reaction Sc(acac)3(g) + 6 Al(C2H5)3(g) → Al3Sc(s) + 3 Al(C2H5)2(acac)(g) + 12 C2H4(g) + 6 H2(g), acac: acetylacetonate by rev-vdW-DF2 (remark: this method missed its lab check, putting depositions too far uphill) -> reaction energy without zero-point or thermal corrections 8.53 eV, Gibbs free energy of reaction at 200 °C and 1 bar partial pressure of each gas -1.38 eV, Gibbs free energy of reaction at 300 °C and 1 bar partial pressure of each gas -3.10 eV, Gibbs free energy of reaction at 400 °C and 1 bar partial pressure of each gas -4.81 eV
WCl6(g) + 7 SiHCl3(g) → WSi2(s) + 5 SiCl4(g) + 7 HCl(g) by optB88-vdW//rev-vdW-DF2 (remark: this method missed its lab check, putting depositions too far uphill) -> reaction energy without zero-point or thermal corrections 1.94 eV, Gibbs free energy of reaction at 200 °C and 1 bar partial pressure of each gas -0.29 eV, Gibbs free energy of reaction at 300 °C and 1 bar partial pressure of each gas -0.72 eV, Gibbs free energy of reaction at 400 °C and 1 bar partial pressure of each gas -1.16 eV
reaction 4/3 Al(N(CH3)2)3(g) + 1/2 [RhCl(CO)2]2(g) → RhAl(s) + 1/3 AlCl3(g) + 4 CH3NCH2(g) + 2 CO(g) + 2 H2(g) by RPBE//rev-vdW-DF2 (remark: this method missed its lab check, putting depositions too far uphill) -> reaction energy without zero-point or thermal corrections 3.24 eV, Gibbs free energy of reaction at 200 °C and 1 bar partial pressure of each gas -2.15 eV, Gibbs free energy of reaction at 300 °C and 1 bar partial pressure of each gas -3.10 eV, Gibbs free energy of reaction at 400 °C and 1 bar partial pressure of each gas -4.05 eV
reaction Ir(MeCp)(cod)(g) + 37/2 H2(g) → Ir(s) + 14 CH4(g), cod: 1,5-cyclooctadiene by r2SCAN+rVV10//rev-vdW-DF2 (remark: this method missed its lab check, putting depositions too far uphill) -> reaction energy without zero-point or thermal corrections -16.59 eV, Gibbs free energy of reaction at 200 °C and 1 bar partial pressure of each gas -11.88 eV, Gibbs free energy of reaction at 300 °C and 1 bar partial pressure of each gas -11.45 eV, Gibbs free energy of reaction at 400 °C and 1 bar partial pressure of each gas -10.95 eV
the reaction Ru(CH2CHCHCH2)(CO)3(g) + 2 H2(g) → Ru(s) + 3/2 C2H4(g) + 3 CO(g) + CH4(g) by r2SCAN+rVV10//rev-vdW-DF2 (remark: this method missed its lab check, putting depositions too far uphill) -> reaction energy without zero-point or thermal corrections 1.60 eV, Gibbs free energy of reaction at 200 °C and 1 bar partial pressure of each gas -0.26 eV, Gibbs free energy of reaction at 300 °C and 1 bar partial pressure of each gas -0.66 eV, Gibbs free energy of reaction at 400 °C and 1 bar partial pressure of each gas -1.05 eV
the reaction Pt(PF3)4(g) + 1/3 Si3H8(g) → PtSi(s) + 4 PF3(g) + 4/3 H2(g) by optB88-vdW//rev-vdW-DF2 (remark: this method missed its lab check, putting depositions too far uphill) -> reaction energy without zero-point or thermal corrections 0.19 eV, Gibbs free energy of reaction at 200 °C and 1 bar partial pressure of each gas -2.84 eV, Gibbs free energy of reaction at 300 °C and 1 bar partial pressure of each gas -3.40 eV, Gibbs free energy of reaction at 400 °C and 1 bar partial pressure of each gas -3.96 eV
reaction 20 Mo(s) + Mo(CH2CHCH2)Cp(CO)2(g) → 10 Mo2C(s) + MoO2(s) + 5 H2(g) by optB88-vdW//rev-vdW-DF2 (remark: this method missed its lab check, putting depositions too far uphill) -> reaction energy without zero-point or thermal corrections -8.87 eV, Gibbs free energy of reaction at 200 °C and 1 bar partial pressure of each gas -11.89 eV, Gibbs free energy of reaction at 300 °C and 1 bar partial pressure of each gas -12.24 eV, Gibbs free energy of reaction at 400 °C and 1 bar partial pressure of each gas -12.62 eV
reaction Rh(CH2CHCHCH2)Cp(g) + 25/2 H2(g) → Rh(s) + 9 CH4(g) by r2SCAN+rVV10//rev-vdW-DF2 (remark: this method missed its lab check, putting depositions too far uphill) -> reaction energy without zero-point or thermal corrections -12.12 eV, Gibbs free energy of reaction at 200 °C and 1 bar partial pressure of each gas -8.10 eV, Gibbs free energy of reaction at 300 °C and 1 bar partial pressure of each gas -7.65 eV, Gibbs free energy of reaction at 400 °C and 1 bar partial pressure of each gas -7.17 eV